Task: estimate the DFT (PBEsol) result for ZrNi8Zn3 in P3m1.
Answer: DOS near EF (about ±0.4 eV) 0.999 states/eV per atom